First-principles data

At the PBE0 level, Ba on Hf's site next to a vacancy of O in monoclinic HfO2 [P21/c] shows a metastable ε(1+/0) − E_v of 1.06 eV. According to DFT-r2SCAN, a vacancy on the zirconium sublattice complexed with a chlorine dopant on an oxygen site in monoclinic ZrO2 (remark: Cl_O–v_Zr(0) can rearrange into a lower defect; the host may rearrange around Cl_O–v_Zr(0); Cl_O–v_Zr can rearrange into a lower defect) has a metastable acceptor ionization energy (0/1−) of 0.55 eV. At the DFT-r2SCAN level, La on Zr's site next to Y on Zr's site in HfZrO4 [Pc] (an ordered alloy) shows a metastable acceptor ionization energy (0/1−) of 0.15 eV and a metastable ε(1−/2−) − E_v of 0.34 eV. At the DFT-HSE06 level, the hydrogen interstitial complexed with a chlorine dopant on an oxygen site in α-Al2O3 [R-3c] shows a metastable ε(2+/1+) − E_v of 6.31 eV, a metastable E_c − ε(2+/1+) of 1.79 eV, a metastable ε(1+/0) − E_v of 4.10 eV and a metastable donor ionization energy (1+/0) of 4.01 eV.